According to r2SCAN, Ba8Hf3Ta4O24 [I4/mmm] has a G of 92 GPa and a modulus of elasticity in tension of 230 GPa.
At the r²SCAN+rVV10 level, Cs2(SH)(SeH) [Pm] shows a self-trapping energy E_ST of a hole of 0.76 eV and an energy of the self-trapped hole level above the valence band maximum of 2.35 eV.
At the r2SCAN level, YRh5 [P6/mmm] shows a density of 10.04 g/cc, a decomposition energy (negative if stable) of 79 meV/atom, an E_coh per atom of 5.52 eV/atom and an electronic density of states at the Fermi level N(E_F) of 1.17 per eV per atom.
At the r2SCAN level, SiC [P21] shows a ΔH_f of -0.3 eV/atom. Measurements on SiC (phase not stated) find a formation enthalpy of -15 kcal/mol (298 K).
According to r2SCAN, the Ge1 Rh3 Te1 Zn1 (001) surface [P4/nmm] has a work function of 4.5 eV.
At the r²SCAN+rVV10 level, CdSnAs2 [Pbam] shows a density of 5.66 g/cc, a decomposition energy (negative if stable) of 60 meV/atom and an E_coh per atom of 2.85 eV/atom. Experiment gives CdSnAs2 (chalcopyrite, I-42d) a density of 5.716 g/cm³ (298 K, X-ray).
According to r2SCAN, Mo3NiGe3Si [R3] has a K_0 of 189 GPa.
According to r2SCAN, the (011) surface of Ni2TlPb2Bi4 [Pmn21] (no spin) has an E_surf of 0.2 J m⁻².